Calculated properties

LAK ΔSCF on r²SCAN geometries gives an O atom (neighbours Zn at 1.84 Å (which has 4 O), In at 2.07 Å (5 O), In at 2.12 Å (5 O); 3.06 Å from the defect) at an O vacancy holding one H (charge +1; as H on metal; the missing O was bonded to 3 In and 1 Zn; nearest metals In at 1.9 Å, In at 2.5 Å, In at 2.5 Å, Zn at 2.6 Å and In at 3.3 Å) in amorphous In-Ga-Zn-O (In:Ga:Zn = 5:1:3) (remark: not checked against measurements; a learned potential made the glass; includes a lasting rearrangement of the glass; without the cell's charged background, about 0.2 eV higher per unit of positive charge) a core-level O 1s binding-energy shift (relative to its element's mean in the defect-free film) of -0.73 eV. r²SCAN ΔSCF on r²SCAN+rVV10 geometries gives an O atom (bonded to Mo, and to 2 Ru of the surface) of intact adsorbed MoO2Cl2 on (2×2)-O_hcp/Ru(0001) at θ_O = 0.25 (surface coverage 0.99 nm⁻²) (remark: not checked against measurements; at best metastable, as a reacted form is lower) a core-level O 1s binding-energy shift (relative to O bonded to Mo in gaseous MoO2Cl2, after adding the adsorbate-free surface's work function) of -3.38 eV, an initial-state part of the O 1s shift (relative to O bonded to Mo in gaseous MoO2Cl2, after adding the adsorbate-free surface's work function) of -0.32 eV and a final-state (screening) part of the O 1s shift (relative to O bonded to Mo in gaseous MoO2Cl2, after adding the adsorbate-free surface's work function) of -3.06 eV. HSE06 ΔSCF on r²SCAN+rVV10 geometries predicts that an O atom (in a molecule with no bond to the surface; bonded to C and Si) of intact adsorbed Si(nPr)(OMe)3 on non-crystalline SiO₂ carrying 4.1 OH per nm² of surface (surface coverage 0.69 nm⁻²) (remark: not checked against measurements; one small patch, and a learned potential made the glass; the surface is metastable, as it has a lower form) has a core-level O 1s binding-energy shift (relative to O bonded to C and Si in gaseous Si(nPr)(OMe)3) of 0.12 eV. r²SCAN ΔSCF on HSE06 geometries predicts that an O atom (bonded to 1 Si at 1.66 Å and 2 Hf at 2.18 to 2.26 Å; 2.1 Å from the defect's centre; 0.1 Å into the amorphous SiO2 from the interface) at an O vacancy (charge +2; 0.5 Å into the monoclinic HfO2 from the interface) in a stack of monoclinic HfO2(001) on amorphous SiO2 (remark: atoms' shifts narrowly missed their lab check; one small model of the interface; atoms move off their sites) has a core-level O 1s binding-energy shift (relative to the same atom without the defect) of 0.98 eV. HSE06 ΔSCF on r²SCAN geometries gives an O atom (of a hydroxyl; neighbours In at 2.20 Å (which has 5 O), In at 2.32 Å (4 O), In at 2.33 Å (6 O); H at 1.021 Å; 1.02 Å from the defect) at interstitial H (charge -1; as a hydroxyl; nearest metals In at 2.5 Å, In at 2.7 Å, Ga at 2.8 Å, In at 2.8 Å and In at 2.9 Å) in amorphous In-Ga-Zn-O (In:Ga:Zn = 2:2:1) (remark: a learned potential made the glass; metals trap two of the electrons, and in HSE06 such forms are almost never as stable as charge +1; without the cell's charged background, about 0.2 eV higher per unit of positive charge) a core-level O 1s binding-energy shift (relative to its element's mean in the defect-free film) of 0.76 eV. r²SCAN ΔSCF gives an O atom (neighbours Ga at 1.83 Å (which has 4 O), Ga at 1.85 Å (4 O), In at 2.23 Å (6 O); 2.88 Å from the defect) at an O vacancy holding one H (charge +1; as H on metal; the missing O was bonded to 1 In, 1 Ga and 1 Zn; nearest metals In at 1.8 Å, Zn at 2.5 Å, Ga at 2.6 Å, In at 3.2 Å and Zn at 3.4 Å) in amorphous In-Ga-Zn oxide (In:Ga:Zn = 1:1:4) (remark: not checked against measurements; a learned potential made the glass; without the cell's charged background, about 0.2 eV higher per unit of positive charge) a core-level O 1s binding-energy shift (relative to its element's mean in the defect-free film) of 0.76 eV. PBEsol ΔSCF on r²SCAN+rVV10 geometries gives an O atom (bonded to N of the surface; accepting 2 H bonds from N) of adsorbed atomic O on β-Si₃N₄ (0001) facet functionalized with NH₂ at 6.0/nm² and NH at 6.0/nm² (surface coverage 0.67 nm⁻²) (remark: not checked against measurements; at best metastable, as a reacted form is lower) a core-level O 1s binding-energy shift (relative to O bonded to 2 H in gaseous H2O) of -5.28 eV. r²SCAN ΔSCF predicts that an O atom (of a hydroxyl; neighbours Ga at 1.85 Å (which has 4 O), In at 2.40 Å (5 O), In at 2.46 Å (5 O); H at 1.009 Å; 1.01 Å from the defect) at interstitial H (charge -1; as a hydroxyl; nearest metals Ga at 2.4 Å, Zn at 2.5 Å, In at 2.5 Å, Zn at 3.0 Å and In at 3.0 Å) in low-density amorphous InGaZnO₄ (4.75 g/cm³) (remark: a learned potential made the glass; it may ionize in a larger cell; metals trap two of the electrons, and in HSE06 such forms are almost never as stable as charge +1; without the cell's charged background, about 0.2 eV higher per unit of positive charge) has a core-level O 1s binding-energy shift (relative to its element's mean in the defect-free film) of 1.16 eV. HSE06 ΔSCF on r²SCAN geometries predicts that Hf-site As (AsHf) in monoclinic HfO₂ (P2₁/c) (charge +1, atom: O with 3 Hf at 2.04 to 2.09 Å, 2.9 Å from the defect) (remark: such values missed their lab check) has a core-level O 1s binding-energy shift (relative to the same site in the perfect crystal) of -0.58 eV and a core-level O 1s binding-energy shift (relative to the mean over O's sites in the perfect crystal) of -0.32 eV. r²SCAN ΔSCF predicts that an O atom (neighbours Ga at 1.85 Å (which has 4 O), Ga at 1.86 Å (4 O), Ga at 1.92 Å (4 O); 2.78 Å from the defect) at an O vacancy holding one H (charge +1; as H on metal; the missing O was bonded to 2 Ga and 2 Zn; nearest metals Ga at 1.9 Å, Zn at 2.0 Å, Zn at 2.3 Å, Ga at 2.4 Å and Ga at 3.2 Å) in amorphous Ga-Zn-O with Ga:Zn = 5:1 (remark: not checked against measurements; a learned potential made the glass; without the cell's charged background, about 0.2 eV higher per unit of positive charge) has a core-level O 1s binding-energy shift (relative to its element's mean in the defect-free film) of 1.08 eV. HSE06 ΔSCF on r²SCAN geometries gives an O atom (of a hydroxyl; neighbours In at 2.22 Å (which has 6 O), In at 2.29 Å (6 O), In at 2.36 Å (7 O); H at 0.971 Å; 0.97 Å from the defect) at interstitial H (charge +1; as a hydroxyl; nearest metals In at 2.7 Å, Ga at 2.7 Å, In at 2.8 Å, In at 2.8 Å and Ga at 3.2 Å) in amorphous In-Ga-Zn oxide (In:Ga:Zn = 4:2:3) (remark: a learned potential made the glass; without the cell's charged background, about 0.2 eV higher per unit of positive charge) a core-level O 1s binding-energy shift (relative to its element's mean in the defect-free film) of 1.98 eV. LAK ΔSCF on r²SCAN geometries predicts that an O atom (neighbours Zn at 1.94 Å (which has 5 O), In at 2.04 Å (6 O), In at 2.05 Å (5 O); 3.16 Å from the defect) at an O vacancy (charge 0; the missing O was bonded to 3 In and 1 Zn; nearest metals In at 1.9 Å, In at 2.0 Å, In at 2.4 Å, Zn at 2.7 Å and Ga at 3.6 Å) in amorphous In-Ga-Zn-O (In:Ga:Zn = 4:1:1) (remark: not checked against measurements; a learned potential made the glass; it may ionize in a larger cell) has a core-level O 1s binding-energy shift (relative to its element's mean in the defect-free film) of -0.82 eV. r²SCAN ΔSCF on HSE06 geometries predicts that an O atom (bonded to 2 Si at 1.61 to 1.68 Å with an angle of 131°; 3.1 Å from the defect's centre; 1.5 Å into the amorphous SiO2 from the interface) at a Si dangling bond (backed by three Si, a centre of the Pb family) (charge -1; 0.7 Å into the Si from the interface) in a stack of model structure 3 for the SiO₂-on-Si(001) system (remark: atoms' shifts narrowly missed their lab check; one small model of the interface) has a core-level O 1s binding-energy shift (relative to the mean line inside the amorphous SiO2 without the defect) of -1.52 eV. HSE06 ΔSCF gives an O atom (bonded to 2 Si at 1.59 to 1.65 Å with an angle of 157°; 2.5 Å from the defect's centre; at the Si/SiO2 interface at the channel's upper face) at interstitial H (charge +1; 0.7 Å into the Si from the Si/SiO2 interface at the channel's upper face) in a stack of Si(001)/SiO₂/HfO₂ stack (remark: atoms' shifts narrowly missed their lab check; one small model of the interface) a core-level O 1s binding-energy shift (relative to the mean line inside the amorphous SiO2 on the channel's upper face without the defect) of -0.13 eV. PBEsol ΔSCF on HSE06 geometries gives an O atom (bonded to 2 Al at 1.74 to 1.79 Å and 1 Ga at 1.92 Å; 0.6 Å into the amorphous Al2O3 from the interface) in a stack of cation-terminated In₀.₅Ga₀.₅As(001)/Al₂O₃ heterostructure (remark: atoms' shifts narrowly missed their lab check; one small model of the interface; the alloy is an ordered stand-in) a core-level O 1s binding-energy shift (relative to the mean line inside the amorphous Al2O3) of 0.06 eV, an initial-state part of the O 1s shift (relative to the mean line inside the amorphous Al2O3) of 0.66 eV and a final-state (screening) part of the O 1s shift (relative to the mean line inside the amorphous Al2O3) of -0.60 eV. r²SCAN ΔSCF gives an O atom (neighbours In at 2.17 Å (which has 5 O), In at 2.18 Å (4 O), In at 2.25 Å (6 O), In at 2.51 Å (6 O); 2.57 Å from the defect) at an O vacancy holding one H (charge +1; as H on metal; the missing O was bonded to 3 In; nearest metals In at 2.0 Å, In at 2.1 Å, In at 2.5 Å, Ga at 3.2 Å and In at 3.5 Å) in amorphous In-Ga oxide (In:Ga = 1:1) (remark: not checked against measurements; a learned potential made the glass; without the cell's charged background, about 0.2 eV higher per unit of positive charge) a core-level O 1s binding-energy shift (relative to its element's mean in the defect-free film) of 0.06 eV. PBEsol ΔSCF on r²SCAN+rVV10 geometries predicts that an O atom (bonded to H and C) of intact adsorbed HCOOH on pristine (0001) facet of α-phase Al₂O₃ (surface coverage 0.73 nm⁻²) (remark: not checked against measurements; at best metastable, as a reacted form is lower; less sure, as electrons probably drifted into a level that the hole pulls down) has a core-level O 1s binding-energy shift (relative to O bonded to H and C in gaseous HCOOH) of 0.46 eV. HSE06 ΔSCF on r²SCAN geometries predicts that a H interstitial neighboring a La vacancy (Hᵢ–V_La) in hexagonal La₂O₃ (P3̄m1) (charge -2, atom: O with 1 H at 0.97 Å and 3 La at 2.52 to 2.55 Å, 1.0 Å from the defect) (remark: such values missed their lab check) has a core-level O 1s binding-energy shift (relative to the same site in the perfect crystal) of 1.91 eV and a core-level O 1s binding-energy shift (relative to the mean over O's sites in the perfect crystal) of 2.04 eV. r²SCAN ΔSCF predicts that an O atom (neighbours Zn at 1.92 Å (which has 4 O), In at 2.23 Å (6 O), In at 2.24 Å (5 O), In at 2.38 Å (6 O)) in amorphous In-Zn-O with In:Zn = 1:3 (no defects, quench #2) (remark: not checked against measurements; a learned potential made the glass) has a core-level O 1s binding-energy shift (relative to its element's mean in the defect-free film) of -0.07 eV. r²SCAN ΔSCF predicts that Cd on Zr's site in monoclinic ZrO2 (P21/c) (charge 0, atom: O with 1 O at 1.48 Å and 3 Zr at 2.23 to 2.29 Å, 4.5 Å from the defect) (remark: such values missed their lab check) has a core-level O 1s binding-energy shift (relative to the same site in the perfect crystal) of 3.01 eV, a core-level O 1s binding-energy shift (relative to the mean over O's sites in the perfect crystal) of 2.78 eV, an initial-state part of the O 1s shift (relative to the same site in the perfect crystal) of 2.88 eV and a final-state (screening) part of the O 1s shift (relative to the same site in the perfect crystal) of 0.13 eV. r²SCAN ΔSCF gives an O atom (of a hydroxyl; neighbours In at 2.27 Å (which has 6 O), In at 2.27 Å (5 O), In at 2.40 Å (5 O); H at 0.987 Å; 0.99 Å from the defect) at an O vacancy holding two H (charge +2; as one H on metal and a hydroxyl; the missing O was bonded to 3 In; nearest metals In at 1.9 Å, In at 2.1 Å, In at 2.3 Å, In at 3.1 Å and Ga at 3.3 Å) in amorphous In-Ga-Zn oxide (In:Ga:Zn = 2:1:1) (remark: a learned potential made the glass; without the cell's charged background, about 0.2 eV higher per unit of positive charge) a core-level O 1s binding-energy shift (relative to its element's mean in the defect-free film) of 1.49 eV. PBEsol ΔSCF on HSE06+D3(BJ) geometries predicts that an O atom (bonded to 4 Al at 1.78 to 2.05 Å; 3.1 Å into the amorphous Al2O3 from the interface) in a stack of a-Al₂O₃/ML-WSe₂ (remark: atoms' shifts narrowly missed their lab check; one small model of the interface) has a core-level O 1s binding-energy shift (relative to the mean line inside the amorphous Al2O3) of -0.46 eV, an initial-state part of the O 1s shift (relative to the mean line inside the amorphous Al2O3) of -0.43 eV and a final-state (screening) part of the O 1s shift (relative to the mean line inside the amorphous Al2O3) of -0.03 eV. r²SCAN ΔSCF gives an O atom (of a hydroxyl; neighbours Ga at 1.96 Å (which has 5 O), Ga at 2.12 Å (4 O); H at 0.967 Å; 0.97 Å from the defect) at interstitial H (charge -1; as a hydroxyl; nearest metals Ga at 2.4 Å, Ga at 2.7 Å, Ga at 3.6 Å, Ga at 3.7 Å and Ga at 3.7 Å) in non-crystalline Ga₂O₃ (remark: a learned potential made the glass; metals trap two of the electrons, and in HSE06 such forms are almost never as stable as charge +1; without the cell's charged background, about 0.2 eV higher per unit of positive charge) a core-level O 1s binding-energy shift (relative to its element's mean in the defect-free film) of 0.09 eV. HSE06 ΔSCF gives an O atom (bonded to 1 H at 0.98 Å and 3 In at 2.11 to 2.34 Å; bonded to the added H; 2.3 Å into the amorphous In2O3 from the interface) at an O vacancy with added NH (charge +4; 1.3 Å into the amorphous In2O3 from the interface) in a stack of amorphous In₂O₃ capped with amorphous HfO₂ (remark: atoms' shifts narrowly missed their lab check; one small model of the interface; includes a wider rearrangement of the stack; atoms move off their sites; the passivant doesn't stay bonded at the defect) a core-level O 1s binding-energy shift (relative to the same atom without the defect) of 2.23 eV.